DFT (PBEsol) predicts that NiMoP (Pnma, orthorhombic) has a lowest optical phonon frequency at Γ (imaginary shown as negative) of 133.3 cm⁻¹. DFT (PBEsol) predicts that PdRb<sub>2</sub>Cl<sub>3</sub>I (Amm2, orthorhombic) has an electron effective mass m* of 0.82 mₑ. optB88-vdW gives neutral antisite Te on the Au sublattice in BaLaAuTe₃ (Cmcm) (36-atom cell) a theoretical largest eigenvalue gap in the neighborhood of the Fermi level of 1.019 eV and a theoretical ε(lowest unoccupied) − ε(highest occupied) of 0.000 eV. SCAN+rVV10 predicts that the TaTi<sub>3</sub>C<sub>2</sub>N<sub>2</sub>(11-20) surface (R-3m, rhombohedral) (t<sub>film</sub> = 7.6 Å) has a theoretical E<sub>gap</sub> of 0.00 eV. PET-OMat-S (machine-learned potential) gives Ni<sub>2</sub>Fe (P-62m, hexagonal) an elastic stiffness constant C<sub>44</sub> of 41.44 GPa, a Poisson's ratio ν<sub>H</sub> in the Hill approximation of 0.332, a v<sub>L</sub> (polycrystal) of 5.761 km s⁻¹, a polycrystalline transverse sound velocity of 2.890 km s⁻¹ and a Debye temperature from elastic wave velocities of 431.8 K. DFT (PBEsol) gives a (001) film of Al<sub>2</sub>NiSc (~13 Å thick) (remark: doubtful: the average over energy may be far from the value at the Fermi level itself, and can even change the other way) a DOS near E<sub>F</sub> (about ±0.2 eV) of 0.572 states/eV per atom. optB88-vdW predicts that V<sub>F</sub><sup>0</sup> in a sheet of ZrF<sub>4</sub> (40-atom host supercell) has an electron affinity (EA) of 3.95 eV. hybrid DFT (HSE06) gives the Ni<sub>4</sub>Co(001) surface (I4/m, tetragonal) (t<sub>film</sub> = 5.2 Å) (remark: doubtful: the cells may be in different spin or electronic states, so their differences needn't come from the stated change) a magnetic moment per atom of 1.15 μB/atom. DFT (PBEsol) predicts that the PdMg<sub>5</sub>(110) surface (P4/mmm, tetragonal) (t<sub>film</sub> = 9.1 Å) has an E<sub>vac</sub> − E<sub>F</sub> of 3.78 eV. DFT (r2SCAN) gives a (100)-oriented Y₂MnAsO₈ surface (I4̄m2) (7.1 Å film) a largest local magnetic moment (spin contribution) of 1.519 μ_B. DFT (r2SCAN) gives ordered Ca<sub>2</sub>Pt<sub>4</sub>Al<sub>2.5</sub>Ga<sub>0.5</sub>Si (C2, monoclinic) (two dopants in close proximity) a DOS near E<sub>F</sub> (about ±0.4 eV) of 0.441 states/eV per atom and a pair interaction energy E<sub>int</sub> (negative values indicate attraction) of 0.002 eV. DFT (PBEsol) gives C15 Co<sub>2</sub>Nb (Fd-3m, cubic) (remark: doubtful: two programs disagree under PBEsol) a R(589 nm) of 54.97 %, an extinction coefficient at 589 nm of 3.241 and an extinction coefficient at 193 nm of 2.398.